Simulation summary

At the PBEsol level, AgSTeY (P2₁) shows a formation enthalpy of -1.12 eV/atom.
According to LDA, MnAg4Au4Cu2 (Cm) has a density of states within about 0.4 eV of the Fermi energy of 0.317 states/eV per atom, a spin polarization around the Fermi energy of -14.14 % and a largest on-site spin moment of 3.905 μB.
At the vdW-DF3-opt2 level, As_Al in elpasolite-type AlF₆NaRb₂ (1/4 substitution) shows a substitutional energy of 7.06 eV.
According to rVV10, a two-dimensional (2D) nanosheet of MoPtS₆Sn (P312) (3-layer) (remark: doubtful: the cells may differ in a second way, such as a distortion that only some of them made, so their differences needn't come from the stated change) has an ionization energy of 6.00 eV.